Formula  Symmetry  Case  Functional  Remark  Energy relative to the unstrained structure [meV per atom]
ZrTiSi4  F222  +2.4% biaxial strain in the (001) plane  LDA  doubtful  16.63